DFT results

- Pb(111) on ReB2(11−20) (rhenium diboride structure): r2SCAN+rVV10 work of separation W$_{sep}$ 2.12 J m⁻², adhesion work (no more than twice the surface energy of the metal) 0.93 J m⁻², θ$_{c}$ 0 degrees, equilibrium interfacial distance d$_{0}$ 2.27 Å
- Pm-3m CuAu$_{3}$ (111)/P6$_{3}$/mmc BaAgSb (0001): r2SCAN+rVV10 (remark: this method failed a lab check: work of separation) work of separation W$_{sep}$ 0.90 J m⁻²
- I-42d CuAlSe$_{2}$ (110)/Fm-3m PbSe (110): r2SCAN+rVV10 work of separation W$_{sep}$ 0.55 J m⁻², shortest distance across the interface 2.43 Å, interface dipole Δ 1.10 eV
- P-4m2 Si$_{3}$Ge (112) [diamond structure (110)]/F-43m NbRuSb (110): r2SCAN+rVV10 work of separation W$_{sep}$ 2.54 J m⁻², shortest distance across the interface 2.44 Å